First-principles data

Crystal	Symmetry	Functional	Result
Mo5Nb6Ti	Cmmm, No. 65	r²SCAN	worst-axis ρ0λ 11.9 ×10⁻¹⁶ Ω m²
GaNaSe4Si	Cmcm, No. 63	r²SCAN+rVV10	cell volume per atom 25.3 Å³/atom
As3LaSi	Pna21, No. 33	r²SCAN	elastic modulus c11 102 GPa; elastic modulus c12 37.2 GPa; elastic modulus c13 13.3 GPa; elastic modulus c22 120 GPa; elastic modulus c23 28.5 GPa; elastic modulus c33 138 GPa
Fe4Pd5Pt4	I4/m, No. 87	HSE	computed band gap 0.00 eV
CeCsGeS4	P21/m, No. 11	r²SCAN+rVV10 shifted to the HSE06 gap	n∞ 2.03; ε∞ 4.12; RI at 589 nm 2.08; long-wavelength refractive-index anisotropy 0.064; birefringence Δn at 589 nm 0.073; Abbe coefficient 31
ordered RaSe0.25S0.75	Cmmm, No. 65	r²SCAN+rVV10	distance between the nearest radium and sulfur atoms 3.28 Å; distance between the nearest radium and selenium atoms 3.36 Å
Mg2RhSi2	C2/m, No. 12	r²SCAN	reflectance trough wavelength 550 nm; minimum reflectance of the dip 44 %
VCu	P21/m	r²SCAN	net magnetic moment μ 0.00 μB per atom
GeNi3	I4/mmm, No. 139	r²SCAN	mean Bader charge on nickel atoms -0.05 e; mean Bader charge on germanium atoms 0.16 e
C15H17NO3	P21, No. 4	r²SCAN+rVV10	dE_g/dP -45.5 meV/GPa; computed volumetric deformation potential of the energy gap 0.49 eV; computed hydrostatic deformation potential of the lowest direct gap (dE/d ln V) 0.30 eV; inverse volume compressibility 10.7 GPa
C23H28NO3P	P1, No. 1	r²SCAN+rVV10	2p orbital population per O atom (occupied states) 4.6; occupied O 2p band center relative to the valence band maximum -4.22 eV; 2p orbital population per N atom (occupied states) 3.6; occupied N 2p band center relative to the valence band maximum -5.83 eV
Y3NiPt2Zn3	P-62m	r²SCAN	DOS(EF) 0.72 per eV per atom